First-principles data

* hydroxylated (101) surface of α-cristobalite SiO$_{2}$, 4.9 OH nm⁻², all single silanols, reaction O-SiMe3* + OH → O-SiMe2(OH)* + Me (ligand's substitution by a radical; following O-H* + SiMe3(NMe2) → O-SiMe3* + HNMe2; the grafted Si is bonded to one O of the surface), periodic surface cell, 1.63 nm²: RPBE//r2SCAN+rVV10 (remark: not checked against measurements; a barrierless path may exist; other bonds change too) E$_{a}$ from an intermediate 1.19 eV
* amorphous Si$_{3}$N$_{4}$ surface terminated with 4.3 NH$_{2}$ and 4.3 NH per nm², etch step (*N)3SiF + HF(g) → (*N)2SiF2 + *NH (HF breaking the Si-N back bond), attack on the 1.75 Å bond of the Si with pre-reaction bonds to F (1.61 Å) and N (1.74, 1.74, 1.75 Å), in a cell of 1.16 nm²: r2SCAN+rVV10 (remark: this method missed its lab check on barriers; a proton is already shared or passed in the adsorbed state; its edge-sharing tetrahedra may be unusually reactive; one patch of a glass that a learned potential made; one site of one small amorphous model; the surface is metastable, as it has a lower form) activation barrier relative to the adsorbed reactants 2.02 eV